First-principles data

| Formula | System | Theory | Remark | Result |
|---|---|---|---|---|
| amorphous In2O3 | O vacancy holding one H (charge 0; as H on metal; the missing O was bonded to 4 In; nearest metals In at 2.4 Å, In at 2.5 Å, In at 2.5 Å, In at 2.5 Å and In at 2.6 Å) | DFT-HSE06 | not checked against measurements; a learned potential made the glass; it may ionize in a larger cell | energy relative to the mean of the two neighbouring charge states (positive if this form is never stable) 1.38 eV |
| the reaction Hf(CH2)(CH3)Cp2* → Hf(CH3)Cp2* + CH2* on Hf/N-terminated HfN(100) | - | rev-vdW-DF2 | this method puts whole depositions too far uphill | reaction energy (each species adsorbed separately) 0.34 eV |